- Co5Ir(10-10) in P-62m, no. 189, 7.5 Å film: r2SCAN meta-GGA net moment 1.72 μB/atom
- B2Ce2PtRh5 in I4/mmm, no. 139: r2SCAN meta-GGA net moment 0.10 μB/atom
- Fe2Ni2PdPt2(100) in C2/m, no. 12, 8.1 Å film: r2SCAN meta-GGA net moment 1.31 μB/atom
- RhPd, (0001) film, about 9 Å thick ({0001} on the underlying hexagonal axes), with Ni for the outermost Pd: DFT-LDA net moment 0.38 μB/atom
- As3Fe5Sb in Imm2, no. 44: GGA-PBEsol net moment 0.77 μB/atom
- HgMnSe2(11-20) in R-3m, no. 166, 10.0 Å film: GGA-PBEsol net moment 0.45 μB/atom
- CoCuO3(11-20) in R-3, no. 148, 7.2 Å film: r2SCAN meta-GGA (remark: doubtful: the cell isn't fully relaxed) net moment 0.22 μB/atom
- ordered CrSeCl0.5I0.5 in Pmm2, no. 25, two-dimensional structure, 2 layers: revTPSS net moment 1.00 μB/atom